Formula  Symmetry  Case  Functional  Remark  Result
C5Nb2Ti2W  R3m, No. 160  -  r2SCAN+SOC  -  N(E) within ~0.4 eV of E_F 0.311 states/eV per atom
ScMn3Ni8  P3m1  Zn substituting for Ni (site 1 of 4), 1 in 24  MACE-MPA-0 (machine-learned potential)  -  energy of substitution -0.11 eV
Ge5Si7  P2, No. 3  -  HLE17  -  calculated largest energy gap near the Fermi level 1.144 eV; calculated HOMO-LUMO gap 1.144 eV
NiRh2Ta  P4/mmm, No. 123  neutral antisite rhodium on the nickel sublattice, 32-atom supercell, referenced to the pure elements  HSE06  doubtful: it includes the strain energy of another functional's geometry  energy of formation -0.67 eV
Bi8Te3  C2/m, No. 12  tin replacing bismuth (site 4 of 4), 1 out of 24  r2SCAN+rVV10  -  calculated HOMO-LUMO gap 0.000 eV
AlLa2Mg  P4/mmm, No. 123  -  LDA  -  N(E) within ~0.4 eV of E_F 0.842 states/eV per atom
Zr2PdSi2  Immm  (100) surface, 7.6 Å film  HSE06  -  N(E) within ~0.2 eV of E_F 0.647 states/eV per atom
Hf4N8Zr3  C2/m, No. 12  tungsten replacing zirconium (site 2 of 2), 1 out of 6  r2SCAN+D3(BJ)  -  N(E) within ~0.4 eV of E_F 0.237 states/eV per atom
monoclinic aluminum niobate  -  antimony replacing niobium, 1 out of 6  r2SCAN  -  a-axis length 12.12 Å; lattice constant b 3.779 Å; lattice parameter c 6.462 Å; avg. dopant–NN distance (6 neighbors) 1.990 Å; ΔV_atom/V_atom -0.023 %
GdSi  Pnma  (010) surface, 3.8 Å film  PBEsol+SOC  -  maximum spin magnetic moment on a single atom 6.738 μB; maximum absolute m_orb over all atomic sites 0.121 μB
AtBaNaO6Sr  F-43m, No. 216  -  PBEsol  -  optical anisotropy Δn (n_e − n_o) 0.000
BaCa2Mg  P4mm  (110) surface, 5.8 Å film  PBEsol  doubtful  N(E) within ~0.2 eV of E_F 1.180 states/eV per atom
CdSSeZn(010) surface  Pm, No. 6  14.1 Å thick  vdW-DF-cx  -  E_vac − E_CBM 3.99 eV
HfMo2N3  P6_322, No. 182  -  r2SCAN+D3(BJ)  -  N(E) within ~0.4 eV of E_F 0.394 states/eV per atom
Cr2NbMoN4  P3m1  (11-20) surface, 7.0 Å film  MACE-MPA-0 (machine-learned potential)  -  surface energy γ 1.92 J/m²
C4Nb4Ti  I4/m, No. 87  silicon replacing carbon, 1 out of 16  WC  -  N(E) within ~0.4 eV of E_F 0.444 states/eV per atom